CuPd2Ti (I4/mmm, #139) by PBEsol => E_form -0.55 eV per atom
K2GeAs2 (Ibam) by HSE06 => E_form -0.46 eV per atom
ZnCu4Er (F-43m, #216) by r2SCAN (remark: doubtful: the run may have ended in a false, metastable or unconverged electronic or spin state) => E_form -0.17 eV per atom
Cu2IrFe (P4mm, #99) by PET-OMat-S (machine-learned potential) (remark: not the ground state) => E_form 0.07 eV per atom